Computed values

1. In2Ga2Bi2AsSb in C2, No. 5: DFT (r2SCAN) average Bi-site bond length (4 nearest neighbors) 2.828 Å
2. stumpflite (PtSb): hybrid DFT (HSE06) elastic-constant Debye temperature T_D 188.2 K